Computed values

| Compound | Symmetry | Case | Theory | Remark | Result |
|---|---|---|---|---|---|
| tetragonal Al<sub>2</sub>Zr<sub>3</sub> | P4<sub>2</sub>/mnm | crystal structure from r2SCAN | r2SCAN+SOC | - | G/A (ballistic) across (001) 0.571 ×10¹⁵ S/m²; G/A (ballistic) across (100) 0.346 ×10¹⁵ S/m²; G/A (ballistic) across (110) 0.332 ×10¹⁵ S/m²; G/A (ballistic) across (101) 0.504 ×10¹⁵ S/m²; G/A (ballistic) across (111) 0.463 ×10¹⁵ S/m² |
| Cr3Si-type OsNb<sub>3</sub> | - | crystal structure from r2SCAN | LAK | - | G/A (ballistic) across (001) 0.639 ×10¹⁵ S/m²; G/A (ballistic) across (110) 0.689 ×10¹⁵ S/m²; G/A (ballistic) across (111) 0.720 ×10¹⁵ S/m² |
| CrSi2-type niobium digermanide | - | crystal structure from r2SCAN | LAK | - | G/A (ballistic) across (0001) 0.390 ×10¹⁵ S/m²; G/A (ballistic) across (10-10) 0.392 ×10¹⁵ S/m²; G/A (ballistic) across (11-20) 0.404 ×10¹⁵ S/m²; G/A (ballistic) across (10-11) 0.416 ×10¹⁵ S/m² |
| tetragonal Sn<sub>3</sub>AuBa | I4mm | crystal structure from r2SCAN | r2SCAN+SOC | - | G/A (ballistic) across (001) 0.117 ×10¹⁵ S/m²; G/A (ballistic) across (100) 0.340 ×10¹⁵ S/m²; G/A (ballistic) across (110) 0.329 ×10¹⁵ S/m²; G/A (ballistic) across (101) 0.314 ×10¹⁵ S/m²; G/A (ballistic) across (111) 0.318 ×10¹⁵ S/m² |
| hexagonal RhNiP | P-62m | crystal structure from r2SCAN | r2SCAN+SOC | - | G/A (ballistic) across (0001) 0.404 ×10¹⁵ S/m²; G/A (ballistic) across (10-10) 0.406 ×10¹⁵ S/m²; G/A (ballistic) across (11-20) 0.408 ×10¹⁵ S/m²; G/A (ballistic) across (10-11) 0.406 ×10¹⁵ S/m² |
| orthorhombic RuTiGe | Ima2 | at the r2SCAN equilibrium geometry, lattice constants ordered c < a < b | HSE06 | - | G/A (ballistic) across (111) 0.168 ×10¹⁵ S/m² |
| orthorhombic PdBa | Cmcm | relaxed using the r2SCAN functional, a the shortest axis and b the longest | LAK | - | G/A (ballistic) across (001) 0.0906 ×10¹⁵ S/m²; G/A (ballistic) across (100) 0.0589 ×10¹⁵ S/m²; G/A (ballistic) across (010) 0.0634 ×10¹⁵ S/m²; G/A (ballistic) across (110) 0.0600 ×10¹⁵ S/m²; G/A (ballistic) across (101) 0.0826 ×10¹⁵ S/m²; G/A (ballistic) across (011) 0.0912 ×10¹⁵ S/m² |
| orthorhombic RhMgLa | Pnma | r²SCAN meta-GGA geometry, axes labelled c, a, b from longest to shortest | r²SCAN | - | G/A (ballistic) across (001) 0.197 ×10¹⁵ S/m²; G/A (ballistic) across (100) 0.259 ×10¹⁵ S/m²; G/A (ballistic) across (010) 0.341 ×10¹⁵ S/m²; G/A (ballistic) across (110) 0.324 ×10¹⁵ S/m²; G/A (ballistic) across (101) 0.256 ×10¹⁵ S/m²; G/A (ballistic) across (011) 0.338 ×10¹⁵ S/m² |
| LuNi2Ge2 | I4/mmm | r2SCAN structure | r2SCAN+SOC | - | G/A (ballistic) across (001) 0.764 ×10¹⁵ S/m²; G/A (ballistic) across (100) 0.639 ×10¹⁵ S/m²; G/A (ballistic) across (110) 0.620 ×10¹⁵ S/m²; G/A (ballistic) across (101) 0.681 ×10¹⁵ S/m²; G/A (ballistic) across (111) 0.643 ×10¹⁵ S/m² |
| ScAg4 | I4/m | r2SCAN structure | r²SCAN | - | G/A (ballistic) across (001) 0.442 ×10¹⁵ S/m²; G/A (ballistic) across (100) 0.433 ×10¹⁵ S/m²; G/A (ballistic) across (110) 0.459 ×10¹⁵ S/m²; G/A (ballistic) across (101) 0.471 ×10¹⁵ S/m²; G/A (ballistic) across (111) 0.485 ×10¹⁵ S/m² |
| orthorhombic Pd<sub>2</sub>Nb | Immm | structure optimized with r2SCAN, axes chosen so that c > b > a | r²SCAN | - | G/A (ballistic) across (001) 0.592 ×10¹⁵ S/m²; G/A (ballistic) across (100) 1.06 ×10¹⁵ S/m²; G/A (ballistic) across (010) 0.920 ×10¹⁵ S/m²; G/A (ballistic) across (110) 1.03 ×10¹⁵ S/m²; G/A (ballistic) across (101) 1.04 ×10¹⁵ S/m²; G/A (ballistic) across (011) 0.871 ×10¹⁵ S/m² |
| hexagonal SnRhLa | P-62m | crystal structure from r2SCAN | LAK | - | G/A (ballistic) across (0001) 0.409 ×10¹⁵ S/m²; G/A (ballistic) across (10-10) 0.348 ×10¹⁵ S/m²; G/A (ballistic) across (11-20) 0.350 ×10¹⁵ S/m²; G/A (ballistic) across (10-11) 0.382 ×10¹⁵ S/m² |
| beta′-ZnAu | - | - | TASK | not checked against measurements; the lattice has imaginary phonons at 295 K in one or more functionals | G/A (ballistic) across (001) 0.904 ×10¹⁵ S/m²; G/A (ballistic) across (110) 0.889 ×10¹⁵ S/m²; G/A (ballistic) across (111) 0.925 ×10¹⁵ S/m²; orientation-averaged ballistic conductance per unit area 0.901 ×10¹⁵ S/m² |
| Li2PdSb | F-43m | r2SCAN structure | r2SCAN+SOC | - | G/A (ballistic) across (001) 0.609 ×10¹⁵ S/m²; G/A (ballistic) across (110) 0.619 ×10¹⁵ S/m²; G/A (ballistic) across (111) 0.649 ×10¹⁵ S/m² |
| tetragonal AlNi<sub>4</sub>Zr<sub>5</sub> | P4/m | crystal structure from r2SCAN | PBEsol | - | G/A (ballistic) across (001) 0.484 ×10¹⁵ S/m²; G/A (ballistic) across (100) 0.312 ×10¹⁵ S/m²; G/A (ballistic) across (110) 0.318 ×10¹⁵ S/m²; G/A (ballistic) across (101) 0.468 ×10¹⁵ S/m²; G/A (ballistic) across (111) 0.453 ×10¹⁵ S/m² |
| α-Al<sub>11</sub>La<sub>3</sub> | - | structure optimized with r2SCAN, axes chosen so that c > b > a | LAK | - | G/A (ballistic) across (111) 0.277 ×10¹⁵ S/m² |